The C<sub>O</sub>–C<sub>O</sub> complex in m-hafnia was studied in HSE06 (remark: C_O–C_O(+6) may not be converged; a level of C_O–C_O may be missing), where its metastable transition level above valence band (+7/+6) equals 0.02 eV, its metastable transition level below conduction band (+7/+6) equals 5.66 eV, its metastable transition level above valence band (+6/+5) equals 2.93 eV and its metastable transition level below conduction band (+6/+5) equals 2.75 eV.